Simulation summary

At the GGA-PBEsol level, Sn_Hf in monoclinic hafnium oxide (net charge -2 e) shows a d_NN(Sn–O) of 2.13 Å, a Sn–O stretching force constant for the nearest O atom of 5.4 eV/Å², an interatomic distance r_Sn–O (2nd nearest O) of 2.16 Å, a bond-stretching force constant between tin and its 2nd closest oxygen atom of 3.9 eV/Å², a 3rd shortest Sn–O interatomic distance of 2.29 Å and a k_stretch(Sn–O) for the 3rd nearest O of 1.5 eV/Å².
According to r²SCAN, Sn_Al in alpha-alumina [R-3c] (net charge -1 e) has a Sn–O distance to the 3 nearest O neighbors of 2.15 Å, a radial force constant k_r between Sn and each of its 3 nearest O neighbours of 7.1 eV/Å², a Sn–O distance (4th to 6th nearest O atoms) of 2.39 Å and a Sn–O stretching force constant for the 4th to 6th nearest O atoms of 1.3 eV/Å².